Crystal & Symmetry & Theory & Calculated E$_g$ [eV] \\
\hline
InGaSe$_2$ & Pm & HSE06@PBE & 1.09 \\